crystal & symmetry & system & method & calculated largest spacing between adjacent energy levels near the Fermi level [eV] & calculated highest occupied to lowest unoccupied eigenvalue gap [eV] & measured \\
\hline
GeSe$_2$ & No. 122 & neutral missing selenium atom ($\mathrm{v_{Se}}$), 30-atom cell & HSE06 & 2.029 & 2.029 & undoped GeSe2 (amorphous): optical gap = 2.2 eV (optical absorption) \\